* monoclinic SrGaF$_{5}$ (C2/c): r²SCAN vibrational free energy (50 K) 48 meV/atom, vibrational free energy (100 K) 45 meV/atom, vibrational free energy (200 K) 31 meV/atom, vibrational free energy (298 K) 8 meV/atom, vibrational free energy (600 K) -103 meV/atom, vibrational free energy (1000 K) -307 meV/atom